loss of SiH3 from Si3H8 to give Si2H5 in the gas phase; ωB97M-V//ωB97X-D3(BJ) (remark: not checked against measurements); bond dissociation energy at 0 K: 3.23 eV
loss of SH from SbCl2(SH) to give SbCl2 in the gas phase; r²SCAN-D4//ωB97X-D3(BJ) (remark: not checked against measurements); bond dissociation energy at 0 K: 2.54 eV
gas-phase MoOFCl fragmenting into MoFCl and atomic oxygen; ωB97M-V//ωB97X-D3(BJ) (remark: not checked against measurements); bond dissociation energy at 0 K: 6.59 eV
gas-phase dissociation InF3(py) → InF3 + pyridine, py: pyridine; B2GP-PLYP-D3(BJ)//ωB97X-D3(BJ) (remark: not checked against measurements); bond dissociation energy at 0 K: 1.68 eV
the gas-phase dissociation ReF4 → ReF3 + F; ωB97M-V//ωB97X-D3(BJ) (remark: not checked against measurements); bond dissociation energy at 0 K: 4.56 eV
the gas-phase dissociation AlH(PH3) → AlH + PH3; CCSD(T)//ωB97X-D3(BJ) (remark: not checked against measurements); bond dissociation energy at 0 K: 0.21 eV
gas-phase ReOF3 fragmenting into ReOF2 and atomic fluorine; B2GP-PLYP-D3(BJ)//ωB97X-D3(BJ) (remark: not checked against measurements); bond dissociation energy at 0 K: 4.03 eV
loss of NH2 from Si(NH2)4 to give Si(NH2)3 in the gas phase; r²SCAN-D4//ωB97X-D3(BJ) (remark: not checked against measurements); bond dissociation energy at 0 K: 4.53 eV
gas-phase dissociation SiF(OMe)2 → Si(OMe)2 + F; CCSD(T)//ωB97X-D3(BJ) (remark: not checked against measurements); bond dissociation energy at 0 K: 4.52 eV
the gas-phase dissociation ZnCl(OH) → Zn(OH) + Cl; B2GP-PLYP-D3(BJ)//ωB97X-D3(BJ) (remark: not checked against measurements); bond dissociation energy at 0 K: 4.41 eV
the gas-phase dissociation FeOBr2 → FeBr2 + O; B2GP-PLYP-D3(BJ)//ωB97X-D3(BJ) (remark: not checked against measurements; spin-contaminated); bond dissociation energy at 0 K: 1.41 eV
gas-phase WH2F3 fragmenting into WH2F2 and atomic fluorine; B2GP-PLYP-D3(BJ)//ωB97X-D3(BJ) (remark: not checked against measurements; a ground state's spin is unsure); bond dissociation energy at 0 K: 4.76 eV